DFT results

adsorbed I atom on the mixed Al–Rh termination of RhAl(110) in the presence of preadsorbed O (8.9 atoms nm⁻²), A = 1.01 nm²
functional: rev-vdW-DF2
remark: the surface itself rearranges; may include a further rebuilding of the surface
nearest surface Al distance from adsorbate I: 2.69 Å
nearest surface Rh distance from adsorbate I: 3.01 Å

AlClI₃ on Al-terminated D0₂₃-ZrAl₃(110)
functional: rev-vdW-DF2
remark: some starts fell apart, so it may be short-lived
nearest surface Al distance from adsorbate I: 2.89 Å
r(Al–Cl) within the adsorbate: 2.11 Å
maximum Al-I bond length within the adsorbate: 2.61 Å

I adatom on the Al-terminated (100) surface of NiAl
functional: rev-vdW-DF2
nearest surface Al distance from adsorbate I: 2.79 Å